antiperovskite Mn3ZnN by DFT-r2SCAN → density 6.59 g/cm³
actinium nickel hafnium oxide (Ac2NiHfO6) (P2_1/c) by DFT-r2SCAN → density 9.63 g/cm³, energy above competing phases -11 meV/atom, cohesive energy 6.76 eV/atom, states at Fermi level 0.00 per eV per atom
Na5FeS4 (P21/m) by r²SCAN+rVV10 → density 2.29 g/cm³, energy above competing phases 22 meV/atom, cohesive energy 3.42 eV/atom
triclinic TlSbS2 by r²SCAN+rVV10 → density 6.07 g/cm³, energy above competing phases -27 meV/atom, cohesive energy 3.24 eV/atom; vs experimental value: density = 5.79 g/cm³ (weissbergite)